DFT results

DFT (PBEsol) gives Au3InNi in I4mm (-2% (100) biaxial strain) a volume of 16.5 Å³ per atom.
DFT (PBEsol) gives SnGe3SSe3 in Cm a lattice constant a of 13.42 Å, a lattice constant b of 3.952 Å, a lattice constant c of 6.860 Å, a density of 5.611 g/cm³, a mean distance to the nearest neighbour of 2.652 Å and a β of the conventional cell of 99.81 °.
HSE06+D3(BJ) gives Se5Ta in Cmcm (+1% (100) biaxial strain) a density of states within about 0.4 eV of the Fermi level of 0.246 states/eV per atom, an energy relative to the unstrained cell of 1.108 meV/atom and a mean in-plane stress, positive in tension of 0.736 GPa.
DFT (PBEsol) gives Mg2Pb5S5Se2 in Cm (-2% uniaxial strain along [010]) an energy relative to the unstrained cell of 2.072 meV/atom and a uniaxial stress, positive in tension of -1.333 GPa.
MACE-MPA-0 (machine-learned potential) predicts that Ba6Bi3N2 in I4/mmm has an energy of formation of -0.63 eV per atom.
optB88-vdW predicts that I3SbZn3 in Pm has a calculated band gap of 1.05 eV.
optPBE-vdW gives CrPt6Sb in P4/mmm a net moment of 0.44 μB per atom.
GW (G0W0@HSE06) predicts that In7P6Sb in Cm has a calculated smallest direct gap of 0.938 eV.
PET-OMAD-S+D3(BJ) (machine-learned potential) gives SnZnSe2 in P3m1 (at 6 GPa) a volume of 22.5 Å³ per atom.
MS0 gives COZr3 in R-3 an energy of formation of -1.49 eV per atom.
r2SCAN meta-GGA predicts that IrMg3O6 in R-3 (+2% (0001) biaxial strain) has a lattice constant a of 8.749 Å, a lattice constant c of 9.930 Å, a density of 5.466 g/cm³, a mean distance to the nearest neighbour of 1.961 Å, a shortest distance from Mg to its first shell of neighbours of 2.006 Å and a longest distance from Mg to its first shell of neighbours of 2.217 Å.
PET-OMat-S+D3(BJ) (machine-learned potential) gives ordered AlAs0.25Sb0.75 in Amm2 a volume of 27.5 Å³ per atom.